1. amorphous InGaZnO4, Ga atom (bonded to 4 O; to 5 O without the defect; 2.48 Å from the defect) at an O vacancy (charge 0; the missing O was bonded to 2 Ga and 1 Zn; nearest metals Ga at 1.3 Å, Zn at 1.9 Å, Ga at 2.5 Å, Ga at 3.1 Å and Zn at 3.4 Å): r2SCAN meta-GGA (remark: such values missed their lab check; a learned potential made the glass) ⁷¹Ga C_Q 11.1 MHz, quadrupolar asymmetry 0.81